Computed values

r2SCAN+rVV10 gives a (0001)-oriented beta-Sn3N4 surface (8.6 Å film) (remark: doubtful: it includes the strain energy of another functional's geometry) a surface energy of 2.00 J/m2.

DFT-PBE predicts that substitutional tin on the bismuth site (SnBi) in BiAl3O6 (R3) (1 in 4) has a net spin moment of the cell of 1 μB and a largest spin moment on one atom of 0.263 μB.

DFT-PBE predicts that a (100)-oriented IrCoGeSi surface (P21) (4.6 Å film) has an electron affinity of 4.71 eV.

DFT (LDA) gives a (100)-oriented IrPtGeSi surface (Pmn21) (10.8 Å film) a density of states within about 0.2 eV of the Fermi level of 0.365 states/eV per atom.

DFT-PBE predicts that HfTiSi4 (F222) has a lattice constant a of 4.935 Å, a lattice constant b of 8.460 Å and a lattice constant c of 8.766 Å.

HSE03 predicts that Sc2Ti2O7 (C2/m) has a calculated widest gap near the Fermi level of 5.057 eV and a calculated gap between filled and empty levels of 5.057 eV.

AM05 gives a neutral niobium-on-tantalum antisite (NbTa) in TaNbN2 (Pmm2) (32-atom cell, from the pure elements) (remark: doubtful: it includes the strain energy of another functional's geometry) a formation energy of 0.01 eV.

DFT (LDA) gives a (110)-oriented zincblende GaN surface (F-43m) (8.0 Å film) a surface energy of 2.16 J/m2.

PET-MAD-S 1.6 (machine-learned potential) gives a neutral antimony vacancy (VSb) in InAlSb2 (P-4m2) (32-atom cell, from the pure elements) a formation energy of 2.81 eV.

DFT-PBEsol gives a (111)-oriented antifluorite Na2O surface (12.8 Å film) a surface energy of 0.37 J/m2.

DFT-r2SCAN gives PdNiSi (P31m) a lattice constant a of 6.074 Å and a lattice constant c of 3.511 Å.

PBE+rVV10L gives a (100)-oriented LiInO2 surface (I41/amd) (10.8 Å film) an electron affinity of 3.62 eV.

DFT-r2SCAN predicts that NbWCN (Pmm2) has a density of states within about 0.4 eV of the Fermi level of 0.106 states/eV per atom.

rVV10 gives substitutional selenium on the sulfur site (SeS) in orthorhombic GeS (1 in 16) a substitution energy of 0.38 eV.

SevenNet-l3i5+D3(BJ) (machine-learned potential) predicts that H16As3PF4 (Cm) has a volume of 21.1 Å³/atom.

DFT-PBEsol predicts that SnSi4 (C2) has a highest zone-centre vibration of the computed cell of 487.9 cm⁻¹.

DFT-PBEsol predicts that Li3TlTeSe2 (P4/mmm) has a formation energy of -0.61 eV/atom.

rev-vdW-DF2 predicts that a 2D sheet of MoSeTe (P63mc) (1 layer) (remark: doubtful) has an ionization energy of 4.99 eV.

DFT-PBEsol predicts that Si3C2Ge (I-4m2) (remark: without LO-TO splitting) has a highest zone-center phonon frequency of 738 cm-1.

DFT-r2SCAN gives a (010)-oriented Al2Se3 surface (Cc) (13.4 Å film) an electron affinity of 3.90 eV.

DFT-PBE predicts that a (11-20)-oriented TiMoC surface (P3m1) (6.0 Å film) has a density of states within about 0.2 eV of the Fermi level of 0.902 states/eV per atom.

DFT-PBEsol gives a (100)-oriented Li2GeO3 surface (Cmc21) (9.7 Å film) (remark: doubtful: it includes the strain energy of another functional's geometry) a surface energy of 0.60 J/m2.

DFT-PBE predicts that a 2D sheet of HfZrP2Cl2 (Pm) (2 layers) has a calculated smallest direct gap of 1.272 eV.

GFN1-xTB (tight binding) gives B8N4As3P (R3m) a volume of 9.6 Å³/atom.